When SrIrO3 (space group Cmcm) is calculated with r2SCAN, the elastic constant (C11) is 399 GPa, the elastic constant (C12) is 90.8 GPa, the elastic constant (C13) is 77.5 GPa, the elastic constant (C22) is 226 GPa, the elastic constant (C23) is 136 GPa and the elastic constant (C33) is 348 GPa.
We ran r2SCAN on Ba3B6O11(OH)2 (space group Pc) and found that its elastic constant (C11) is 196 GPa, its elastic constant (C12) is 52.6 GPa, its elastic constant (C13) is 52.8 GPa, its elastic constant (C22) is 135 GPa, its elastic constant (C23) is 49.4 GPa and its elastic constant (C33) is 108 GPa.
When Na8TiP4 (space group Fd-3m) is calculated with r2SCAN, the elastic constant (C11) is 47.9 GPa, the elastic constant (C12) is 21.5 GPa and the elastic constant (C44) is 20.6 GPa.
We ran r²SCAN+rVV10 on C4H10N4O6 (space group P21/c) and found that its elastic constant (C11) is 45.3 GPa, its elastic constant (C12) is 23.4 GPa, its elastic constant (C13) is 17.4 GPa, its elastic constant (C22) is 67.0 GPa, its elastic constant (C23) is 15.9 GPa and its elastic constant (C33) is 20.4 GPa.
We ran r2SCAN on PrRh2P2 (space group P4/nmm) and found that its elastic constant (C11) is 252 GPa, its elastic constant (C12) is 115 GPa, its elastic constant (C13) is 126 GPa, its elastic constant (C33) is 262 GPa, its elastic constant (C44) is 87.6 GPa and its elastic constant (C66) is 66.1 GPa.
We ran r²SCAN+rVV10 on C10H8BrN3O2 (space group P-1) and found that its elastic constant (C45) is -1.0 GPa, its elastic constant (C46) is -2.0 GPa and its elastic constant (C56) is 1.4 GPa.
We ran r2SCAN on YTi2Al20 (space group Fd-3m) and found that its elastic constant (C11) is 163 GPa, its elastic constant (C12) is 60.9 GPa and its elastic constant (C44) is 72.9 GPa.
We ran r2SCAN on Cr2Co3Ir3 (space group Pm) and found that its elastic constant (C46) is 15.7 GPa.
We ran r2SCAN on MgSnF4 (space group C2/c) and found that its elastic constant (C46) is 3.2 GPa.
When Ni3Rh4Ir2 (space group C2/m) is calculated with r2SCAN, the elastic constant (C46) is 4.6 GPa.
When TaNS (space group R-3m) is calculated with r²SCAN+rVV10, the elastic constant (C11) is 234 GPa, the elastic constant (C12) is 84.4 GPa, the elastic constant (C13) is 20.9 GPa, the elastic constant (C33) is 55.7 GPa, the elastic constant (C44) is 10.8 GPa and the elastic constant (C14) is 2.8 GPa.
We ran r2SCAN on Zn2TaN3 (space group Cmc21) and found that its elastic constant (C44) is 58.3 GPa, its elastic constant (C55) is 55.9 GPa and its elastic constant (C66) is 58.9 GPa.
We ran r2SCAN on SrCa2SbO6 (space group P1) and found that its elastic constant (C44) is 49.4 GPa, its elastic constant (C55) is 51.7 GPa, its elastic constant (C66) is 48.1 GPa, its elastic constant (C14) is -4.4 GPa, its elastic constant (C15) is 17.9 GPa and its elastic constant (C16) is 1.1 GPa.
We ran r2SCAN on Sr2CaBiO6 (space group P21/c) and found that its elastic constant (C46) is 0.2 GPa.
We ran r2SCAN on coesite (SiO2) and found that its elastic constant (C11) is 161 GPa, its elastic constant (C12) is 61.2 GPa, its elastic constant (C13) is 81.6 GPa, its elastic constant (C22) is 224 GPa, its elastic constant (C23) is 43.4 GPa and its elastic constant (C33) is 226 GPa.
We ran r2SCAN on BaCa2RuO5 (space group Immm) and found that its elastic constant (C11) is 307 GPa, its elastic constant (C12) is 47.4 GPa, its elastic constant (C13) is 78.5 GPa, its elastic constant (C22) is 242 GPa, its elastic constant (C23) is 71.3 GPa and its elastic constant (C33) is 250 GPa.
When KNa2GaO3 (space group Pnma) is calculated with r2SCAN, the elastic constant (C44) is 36.6 GPa, the elastic constant (C55) is 39.3 GPa and the elastic constant (C66) is 41.8 GPa.
When ordered Mg0.5Zn0.5Se (space group Pna21) is calculated with r²SCAN+rVV10, the elastic constant (C11) is 88.0 GPa, the elastic constant (C12) is 47.9 GPa, the elastic constant (C13) is 37.9 GPa, the elastic constant (C22) is 87.7 GPa, the elastic constant (C23) is 39.5 GPa and the elastic constant (C33) is 99.2 GPa.
When Li7P3S11 (space group P-1) is calculated with r2SCAN, the elastic constant (C11) is 36.6 GPa, the elastic constant (C12) is 18.5 GPa, the elastic constant (C13) is 19.4 GPa, the elastic constant (C22) is 30.1 GPa, the elastic constant (C23) is 19.4 GPa and the elastic constant (C33) is 50.8 GPa.
We ran r²SCAN+U on ZnFe5O8 (space group I-4m2) and found that its elastic constant (C11) is 287 GPa, its elastic constant (C12) is 103 GPa, its elastic constant (C13) is 148 GPa, its elastic constant (C33) is 261 GPa, its elastic constant (C44) is 90.3 GPa and its elastic constant (C66) is 38.7 GPa.
We ran r2SCAN on BaTeF6 (space group Fdd2) and found that its elastic constant (C11) is 68.0 GPa, its elastic constant (C12) is 16.8 GPa, its elastic constant (C13) is 26.2 GPa, its elastic constant (C22) is 78.9 GPa, its elastic constant (C23) is 19.6 GPa and its elastic constant (C33) is 44.7 GPa.
We ran r2SCAN on Sn3AsP2 (space group I4/mmm) and found that its elastic constant (C11) is 138 GPa, its elastic constant (C12) is 64.5 GPa, its elastic constant (C13) is 33.3 GPa, its elastic constant (C33) is 164 GPa, its elastic constant (C44) is 36.6 GPa and its elastic constant (C66) is 67.5 GPa.
When MnNi4Ga (space group C2/m) is calculated with r2SCAN, the elastic constant (C44) is 119 GPa, the elastic constant (C55) is 68.7 GPa, the elastic constant (C66) is 116 GPa, the elastic constant (C15) is 29.6 GPa, the elastic constant (C25) is 4.8 GPa and the elastic constant (C35) is -30.6 GPa.
We ran r²SCAN+rVV10 on C10H8CdClN3S (space group P-1) and found that its elastic constant (C11) is 23.2 GPa, its elastic constant (C12) is 12.9 GPa, its elastic constant (C13) is 11.6 GPa, its elastic constant (C22) is 21.8 GPa, its elastic constant (C23) is 16.5 GPa and its elastic constant (C33) is 39.3 GPa.
When Au7ZnAl2 (space group I4/mmm) is calculated with r2SCAN, the elastic constant (C11) is 166 GPa, the elastic constant (C12) is 89.6 GPa, the elastic constant (C13) is 117 GPa, the elastic constant (C33) is 169 GPa, the elastic constant (C44) is 36.0 GPa and the elastic constant (C66) is 5.3 GPa.
We ran r2SCAN on Nb2Te (space group C2/m) and found that its elastic constant (C11) is 145 GPa, its elastic constant (C12) is 61.0 GPa, its elastic constant (C13) is 65.2 GPa, its elastic constant (C22) is 195 GPa, its elastic constant (C23) is 75.4 GPa and its elastic constant (C33) is 189 GPa.
When Ag8OF6 (space group R-3) is calculated with r2SCAN, the elastic constant (C15) is -1.1 GPa.
When Sc3Mg2Ga4 (space group C2/m) is calculated with r2SCAN, the elastic constant (C11) is 102 GPa, the elastic constant (C12) is 57.9 GPa, the elastic constant (C13) is 31.0 GPa, the elastic constant (C22) is 143 GPa, the elastic constant (C23) is 46.4 GPa and the elastic constant (C33) is 145 GPa.
We ran r2SCAN on Zr7Ir3 (space group P63mc) and found that its elastic constant (C11) is 185 GPa, its elastic constant (C12) is 99.2 GPa, its elastic constant (C13) is 100 GPa, its elastic constant (C33) is 149 GPa and its elastic constant (C44) is 34.8 GPa.
When Mo2CuGa5 (space group P-4m2) is calculated with r2SCAN, the elastic constant (C11) is 280 GPa, the elastic constant (C12) is 141 GPa, the elastic constant (C13) is 81.6 GPa, the elastic constant (C33) is 278 GPa, the elastic constant (C44) is 96.8 GPa and the elastic constant (C66) is 145 GPa.
We ran r2SCAN on Y2NiPd (space group P21/m) and found that its elastic constant (C11) is 117 GPa, its elastic constant (C12) is 85.9 GPa, its elastic constant (C13) is 55.9 GPa, its elastic constant (C22) is 116 GPa, its elastic constant (C23) is 79.9 GPa and its elastic constant (C33) is 102 GPa.
When C11H18N2Sn (space group P-1) is calculated with r²SCAN+rVV10, the elastic constant (C11) is 17.0 GPa, the elastic constant (C12) is 12.4 GPa, the elastic constant (C13) is 4.9 GPa, the elastic constant (C22) is 18.1 GPa, the elastic constant (C23) is 5.5 GPa and the elastic constant (C33) is 29.8 GPa.